When In8P3As5 in Pm (Pm order with 33% unlike pairs) is calculated with r²SCAN, the energy per atom referenced to the Pm-ordered phase with 46% unlike pairs is -0.061 meV atom⁻¹.